## YGa3N4 (Pmm2)
SevenNet-0 (machine-learned potential) results
formation energy: -0.65 eV per atom

## CuTaGe (P63/mmc, hexagonal)
AM05 results
remark: doubtful: it includes the strain energy of another functional's geometry
formation energy: -0.07 eV per atom

## Y4AsN3 (Pm-3m, cubic)
r2SCAN results
formation energy: -1.52 eV per atom

## Sn3Ge8Pb (P3m1, trigonal)
LDA results
formation energy: 0.11 eV per atom